formula, symmetry, theory, remark, "energy of mixing ΔE_mix (reference states: CaPb4S5 and CaSn4S5, both in space group Immm) [meV per atom]"
CaSn3PbS5, Imm2, PET-MAD-S 1.6 (machine-learned potential), doubtful: the cell and its end members may not have kept one structure, 1.947
CaSnPb3S5, Imm2, vdW-DF3-opt1, doubtful: it includes the strain energy of another functional's geometry, 3.714